Simulation summary

formula, symmetry, theory, result
NaMg2TiF8, Cmmm, r2SCAN+U, m(Ti) 0.72 μ_B
PaS4I, P21/m, r2SCAN+rVV10, hull distance 15 meV per atom; atomization energy per atom 4.47 eV per atom; crystallographic density Dx 4.54 g/cm3; ΔHf (incl. SOC) -1.033 eV per atom